Q: What does Boltzmann equation in r2SCAN+rVV10 give for monoclinic GaZnAgS3 [Cm]?
A: The coherence fraction κ_C/(κ_P + κ_C) at 300 K in vdW-corrected r2SCAN is 3.41 %, the lattice thermal conductivity anisotropy ratio κ_max/κ_min at 300 K (BTE, r2SCAN) is 1.35, the smallest eigenvalue of the κ_L tensor at 300 K (r2SCAN-BTE) is 2.69 W/m·K, the mean phonon Γ/ω (r2SCAN+vdW, 300 K) is 2.6 % and the average lattice thermal conductivity at 300 K from the Boltzmann transport equation with r2SCAN is 3.06 W/m·K.

Task: estimate the Boltzmann equation in r2SCAN+rVV10 result for Ag2BeSiTe4 [I-4].
Answer: coherence fraction κ_C/(κ_P + κ_C) at 300 K in vdW-corrected r2SCAN 6.20 %, lattice thermal conductivity anisotropy ratio κ_max/κ_min at 300 K (BTE, r2SCAN) 1.19, smallest eigenvalue of the κ_L tensor at 300 K (r2SCAN-BTE) 1.31 W/m·K, mean phonon Γ/ω (r2SCAN+vdW, 300 K) 2.7 % and average lattice thermal conductivity at 300 K from the Boltzmann transport equation with r2SCAN 1.48 W/m·K

Q: What does Boltzmann equation in r2SCAN+rVV10 give for chalcopyrite silver aluminium selenide?
A: The coherence fraction κ_C/(κ_P + κ_C) at 300 K in vdW-corrected r2SCAN is 19.1 %, the lattice thermal conductivity anisotropy ratio κ_max/κ_min at 300 K (BTE, r2SCAN) is 1.25, the smallest eigenvalue of the κ_L tensor at 300 K (r2SCAN-BTE) is 0.61 W/m·K, the mean phonon Γ/ω (r2SCAN+vdW, 300 K) is 4.8 % and the average lattice thermal conductivity at 300 K from the Boltzmann transport equation with r2SCAN is 0.71 W/m·K.

Task: estimate the Boltzmann equation in r2SCAN+rVV10 result for Cu2HgSiTe2S2 [C2].
Answer: coherence fraction κ_C/(κ_P + κ_C) at 300 K in vdW-corrected r2SCAN 4.64 %, lattice thermal conductivity anisotropy ratio κ_max/κ_min at 300 K (BTE, r2SCAN) 1.47, smallest eigenvalue of the κ_L tensor at 300 K (r2SCAN-BTE) 1.16 W/m·K, mean phonon Γ/ω (r2SCAN+vdW, 300 K) 2.9 % and average lattice thermal conductivity at 300 K from the Boltzmann transport equation with r2SCAN 1.47 W/m·K

Q: What does Boltzmann equation in r2SCAN+rVV10 give for tetragonal Bi2Sc2BaO [P4/mmm]?
A: The coherence fraction κ_C/(κ_P + κ_C) at 300 K in vdW-corrected r2SCAN is 3.04 % and the mean phonon Γ/ω (r2SCAN+vdW, 300 K) is 3.3 %.